Simulation summary

According to rSCAN, the (110) surface of ZrNbCN [P4/mmm] (6.9 Å film) has a density of states within about 0.2 eV of the Fermi level of 0.388 states/eV per atom.
At the PBE level, intermetallic Ag2NiSn [P4/nmm] shows a density of states within about 0.2 eV of the Fermi level of 0.458 states/eV per atom.
According to PBE, Nb2Cr2CN(110) [P4mm] (t_film = 4.3 Å) (remark: doubtful) has a density of states within about 0.2 eV of the Fermi level of 0.594 states/eV per atom.
At the PBEsol level, intermetallic PtCu2(010) [P21/m] (t_film = 4.0 Å) shows a density of states within about 0.2 eV of the Fermi level of 0.709 states/eV per atom.
According to PBEsol, intermetallic MgAl4(010) [P-1] (t_film = 4.7 Å) has a density of states within about 0.2 eV of the Fermi level of 0.405 states/eV per atom.
According to vdW-DF-cx, intermetallic Na2Au(101) [I4/mcm] (t_film = 4.3 Å) has a density of states within about 0.2 eV of the Fermi level of 0.341 states/eV per atom.
At the PBEsol level, BaSrHgAs2 [P3m1] (remark: doubtful) shows a density of states within about 0.2 eV of the Fermi level of 0.108 states/eV per atom.
According to PBEsol, intermetallic AuCuSn2(010) [Imm2] (t_film = 5.2 Å) has a density of states within about 0.2 eV of the Fermi level of 0.658 states/eV per atom.